EtOH adsorbed on bare α-quartz SiO2(0001), closed by siloxane bridges, non-dissociative adsorption, θ = 0.70 nm⁻² / ωB97M-V//r2SCAN+rVV10 (remark: not checked against measurements) / adsorption energy (negative if bound): -0.31 eV
gaseous ZrBr2, name: zirconium dibromide / binary-encounter-Bethe (BEB) theory on Hartree-Fock orbitals with an ωB97M-V threshold (remark: not checked against measurements; its ionization threshold is unsure; Hartree-Fock's electronic state may differ from DFT's) / electron-impact ionization rate coefficient (Maxwellian electrons, kT = 2 eV): 7.8e-16 m³/s / electron-impact ionization rate coefficient (Maxwellian electrons, kT = 3 eV): 4.9e-15 m³/s / electron-impact ionization rate coefficient (Maxwellian electrons, kT = 5 eV): 2.6e-14 m³/s / electron-impact ionization rate coefficient (Maxwellian electrons, kT = 10 eV): 1.1e-13 m³/s
the gas-phase reaction Al(CH3CH(CH3)O)(CH3)2 + SiH(NH2)3 → AlH(CH3CH(CH3)O)(CH3) + Si(CH3)(NH2)3, second reactant: a molecular model of a hydride on nitride; surface modeled: silicon nitride / CCSD(T)//ωB97X-D3(BJ) (remark: not checked against measurements; the pair has a much lower bound form, so the molecule may stay on the site instead) / reaction enthalpy at 298 K: -3.3 kJ/mol
initially bare W(110), then modified (added Cl: 10.6 per nm²), recoil ejection of Cl from the surface, kick along the outward normal to the Cl atom, which has 1 Cl-W bond to the surface and is outermost, 0.85 nm² cell at 0 K / RPBE on r2SCAN geometries (remark: the same calculation in r2SCAN missed its lab check on differences between elements' cohesive energies) / frozen-atom removal energy (to take neutral Cl far away with every atom frozen): 3.09 eV
rearranged form of amorphous Si3N4 with NH2 and NH, after adsorbing 0.9 HCl per nm², removal of one surface atom as NH3(g), 1.16 nm² cell / HSE06//r2SCAN+rVV10 (remark: not checked against measurements; a rebuilt layer, which a real surface needn't reach; an upper bound; one patch of a glass that a learned potential made) / removal energy (at the easiest site found, with any ligands taken from the surface): 2.92 eV
gaseous Sb(CF3)Cl2⁻, doublet, anion of: dichloro(trifluoromethyl)antimony / ωB97X-D3(BJ) / Hirshfeld charge on the Sb atom: 0.15 e / Hirshfeld charge on the trifluoromethyl ligand: -0.29 e / Hirshfeld charge on each Cl atom: -0.43 e / Hirshfeld spin population on the Sb atom: 0.81 / Hirshfeld spin population on the trifluoromethyl ligand: 0.04 / Hirshfeld spin population on each Cl atom: 0.07
Ni(CH3C(O)CHC(CH2)O) adsorbed on Ni/Si-terminated NiSi(010) (axes b < a < c) / optB88-vdW//rev-vdW-DF2 (remark: the same calculation in rev-vdW-DF2 missed its lab check) / formation energy (against Ni(s), CH4(g), H2O(g) and H2(g)): 3.35 eV
gaseous Zn(acac)2(CO), acac: acetylacetonato / PBE0-D3(BJ) / dipole moment: 0.12 D / HOMO energy: -6.66 eV / calculated HOMO-LUMO gap: 5.39 eV / zero-point energy: 607.4 kJ/mol / standard entropy at 298 K: 662 J/(mol K) / harmonic wavenumber of the strongest infrared band: 1645 cm-1
a-InGaZnO$_{4}$ cooled at a rate of 270 × 10¹² K/s, Zn atom (bonded to 4 O; 3.89 Å from the defect) at an O vacancy holding two H (charge 0; as two H on metals; the missing O was bonded to 1 In, 1 Ga and 2 Zn; nearest metals Ga at 1.8 Å, Zn at 2.0 Å, In at 2.2 Å, Zn at 2.3 Å and In at 3.6 Å) / r²SCAN (remark: such values missed their lab check; a learned potential made the glass) / quadrupole coupling C_Q of ⁶⁷Zn: 24.5 MHz / field-gradient asymmetry η: 0.24
gas-phase dissociation Rh(allyl)(CO)3 → Rh(allyl)(CO)2 + CO / r2SCAN-D4//ωB97X-D3(BJ) (remark: not checked against measurements) / bond dissociation energy at 0 K: 0.63 eV
amorphous In-Ga-Zn-O (In:Ga:Zn = 10:1:1), O atom (of a hydroxyl; neighbours In at 2.08 Å (which has 5 O), In at 2.13 Å (6 O); H at 0.970 Å; 0.97 Å from the defect) at interstitial H (charge +1; as a hydroxyl; nearest metals In at 2.5 Å, In at 2.7 Å, Ga at 2.7 Å, In at 2.8 Å and In at 2.9 Å) / r2SCAN ΔSCF (remark: a learned potential made the glass; includes a lasting rearrangement of the glass; without the cell's charged background, about 0.2 eV higher per unit of positive charge) / core-level O 1s binding-energy shift (relative to its element's mean in the defect-free film): 1.44 eV
(V, N) co-doped rutile TiO$_{2}$ with 2 V replacing Ti and 2 N replacing O in 8 formula units, energetically most favorable arrangement found, no external stress, P1 space group, axes of the rutile parent cell with a ≤ b, single-domain fixed-cell response at 0 K / GGA-PBEsol (remark: the same calculation in r2SCAN+rVV10 missed its lab check; the cell is polar, so this may be a frozen ferroelectric's response; undoped rutile TiO2 comes out much too soft) / lowest principal static permittivity: 67.3 / middle principal static permittivity: 74.2 / highest principal static permittivity: 85.6